First-principles data

| Crystal | Symmetry | Theory | Result |
|---|---|---|---|
| Pb3BaK2O8 | R3m, no. 160 | r²SCAN | electrons per atom (filled shells, Pb 6p) 0.9; band centre from the valence band top (filled shells, Pb 6p) -2.75 eV; electrons per atom (filled shells, O 2p) 5.0; band centre from the valence band top (filled shells, O 2p) -1.39 eV |
| MnCaRb2Br6 | R-3, no. 148 | r2SCAN+U+rVV10 | electrons per atom (filled shells, Rb 4p) 6.0; band centre from the valence band top (filled shells, Rb 4p) -9.28 eV; electrons per atom (filled shells, Mn 3d) 5.2; band centre from the valence band top (filled shells, Mn 3d) -2.86 eV; electrons per atom (filled shells, Br 4p) 5.7; band centre from the valence band top (filled shells, Br 4p) -1.33 eV |
| Zr4SnSe8 | R-3m | r2SCAN+rVV10 | electrons per atom (filled shells, Zr 4d) 2.8; electrons per atom (filled shells, Sn 5s) 1.8; band centre from the Fermi level (filled shells, Sn 5s) -6.62 eV; electrons per atom (filled shells, Sn 5p) 1.6; electrons per atom (filled shells, Se 4p) 4.5; band centre from the Fermi level (filled shells, Se 4p) -3.73 eV |
| Ru5PdGa6 | Immm | r²SCAN | electrons per atom (filled shells, Ga 4p) 2.0; band centre from the Fermi level (filled shells, Ga 4p) -4.05 eV |
| InZn2Y3 | P4/mmm, no. 123 | r²SCAN | electrons per atom (filled shells, In 5p) 2.4; band centre from the Fermi level (filled shells, In 5p) -2.00 eV |
| LaFe9Al2 | P4/mbm | r²SCAN | electrons per atom (filled shells, Al 3p) 2.7; band centre from the Fermi level (filled shells, Al 3p) -3.20 eV |
| ScAgLa2Se5 | Cmc21, no. 36 | r2SCAN+rVV10 | electrons per atom (filled shells, Ag 4d) 9.7; band centre from the valence band top (filled shells, Ag 4d) -4.22 eV; electrons per atom (filled shells, La 5d) 1.8; electrons per atom (filled shells, La 4f) 0.2; band centre from the valence band top (filled shells, La 4f) -2.19 eV; electrons per atom (filled shells, Sc 3d) 1.6 |
| AlGa2Ta2 | C2/c, no. 15 | r²SCAN | electrons per atom (filled shells, Ta 5d) 4.2; band centre from the Fermi level (filled shells, Ta 5d) -2.68 eV; electrons per atom (filled shells, Ga 4s) 0.9; band centre from the Fermi level (filled shells, Ga 4s) -8.02 eV; electrons per atom (filled shells, Ga 4p) 2.3; band centre from the Fermi level (filled shells, Ga 4p) -4.32 eV |
| GaAuLa2Te5 | Cmc21, no. 36 | r2SCAN+rVV10 | electrons per atom (filled shells, La 5d) 1.9; electrons per atom (filled shells, La 4f) 0.2; band centre from the valence band top (filled shells, La 4f) -1.54 eV; electrons per atom (filled shells, Au 5d) 9.7; band centre from the valence band top (filled shells, Au 5d) -4.45 eV; electrons per atom (filled shells, Ga 4s) 1.2 |
| ZnNi8La3 | R3m, no. 160 | r²SCAN | electrons per atom (filled shells, Zn 3d) 9.9; band centre from the Fermi level (filled shells, Zn 3d) -7.44 eV |
| Rb2SrPuBr8 | P-1 | r2SCAN+U | electrons per atom (filled shells, Rb 4p) 6.0; band centre from the valence band top (filled shells, Rb 4p) -9.07 eV; electrons per atom (filled shells, Pu 6d) 2.3; electrons per atom (filled shells, Pu 5f) 4.9; band centre from the valence band top (filled shells, Pu 5f) -1.94 eV; electrons per atom (filled shells, Br 4p) 5.5 |
| SnZrSc | P4/nmm, no. 129 | r²SCAN | electrons per atom (filled shells, Sc 3d) 1.7; band centre from the Fermi level (filled shells, Sc 3d) -1.57 eV; electrons per atom (filled shells, Zr 4d) 3.2; band centre from the Fermi level (filled shells, Zr 4d) -1.39 eV; electrons per atom (filled shells, Sn 5s) 1.4; band centre from the Fermi level (filled shells, Sn 5s) -7.68 eV |